First-principles data

r2SCAN run on orthorhombic CaSc2O4(001) (Pnma, no. 62), top layer O, then O and Ca finished: outer atoms move out from slab middle (O) = -0.14 Å
r2SCAN run on Sc6Se2S3 (C2/m), (10-1) surface, ending in Sc6Se2S3 over Sc6Se2S3 finished: outer atoms move out from slab middle (S) = 0.16 Å, outer atoms move out from slab middle (Se) = 0.29 Å
r2SCAN run on hexagonal HfCo6Ge6(10-11) (P6/mmm, no. 191), top layer a half-occupied layer of Hf, then Ge finished: surface energy = 1.72 J/m²
HSE06 run on trigonal ordered Mg0.2Zn0.8S (P3m1, no. 156), native zinc interstitial (remark: further charges may be stable) finished: transition level above valence band (+2/+1) = 2.08 eV, transition level below conduction band (+2/+1) = 1.37 eV, transition level above valence band (+1/0) = 2.14 eV, transition level below conduction band (+1/0) = 1.31 eV
r2SCAN run on rhombohedral B4C (R-3m), (0001) surface, ending in half a plane of C over 3 B finished: surface energy = 3.01 J/m²
r²SCAN with HSE06 band edges run on o-P2O5, nitrogen substitutional on oxygen, 16b site (0.07, 0.36, 0.47) (remark: further charges may be stable) finished: emission width at 300 K (electron capture at charge 0) = 0.84 eV
r²SCAN+rVV10 run on trigonal La2Co3 (P-3m1, no. 164) finished: nearest neighbours (Co–Co) = 2.37 Å, nearest neighbours (La–Co) = 2.72 Å
RPA+ on HSE06's orbitals run on WS2, migration of the copper interstitial, bulk 2H, +1 charge state (remark: The program warned of gap_may_close; this method missed its lab check) finished: migration barrier (within the (0 0 1) plane) = 0.36 eV
r²SCAN+rVV10 run on tetragonal ordered Hg0.5Cd0.5Te(100) (P-4m2, no. 115), top layer a half-occupied layer of HgTe, then CdTe finished: surface energy = 0.38 J/m²
r²SCAN+rVV10 run on monoclinic C7H9CuMo3N5O10 (P21/m, no. 11) finished: layer net moment = 0.00 μB per formula unit, layer thickness between outermost nuclei = 15.49 Å, layer spacing in the crystal = 11.35 Å, shortest contact between layers = 2.20 Å
r²SCAN+rVV10 with HSE06 band edges run on orthorhombic ordered BaSe0.8S0.2 (Immm, no. 71) finished: p type limit above valence band = -0.28 eV, n type limit below conduction band = -1.53 eV
HSE06 run on grossite CaAl4O7(110), top layer O, then Al, from the bulk band edges finished: ionization energy = 7.26 eV